| compound | symmetry | system | theory | remark | formation energy E_f [eV] |
|---|---|---|---|---|---|
| MgAl2S2Se2 | I41md | neutral Mg interstitial, 28-atom cell, from the pure elements | RPBE | doubtful: it includes the strain energy of another functional's geometry | 2.11 |